Computed values

crystal, space group, case, functional, result
In₄As₃P, No. 215, interstitial F, r2SCAN+rVV10, volume that one added F atom takes up 2.5 Å³; change of the cell's net moment with one F atom added 0.00 μB
Li₇Ag₂₄, No. 38, nonmagnetic calculation, DFT-r2SCAN, density 8.30 g/cm³; cohesive energy 2.66 eV/atom; states at Fermi level 0.278 per eV per atom
Bi₄Rh₃IrS₄, No. 146, -, DFT-r2SCAN, density 10.29 g/cm³; energy above competing phases -1 meV/atom; cohesive energy 4.16 eV/atom
AgSbTeO₆, No. 74, -, DFT-r2SCAN, net moment 0.00 μB/atom